DFT results

DFT (PBEsol) predicts that IrCoFe2ScY [Cm] (compare: mixture) has a volume in PBEsol of 14.92 Å³ per atom, a formation energy in PBEsol of -0.397 eV per atom and a largest moment on an atom in PBEsol of 1.97 μB.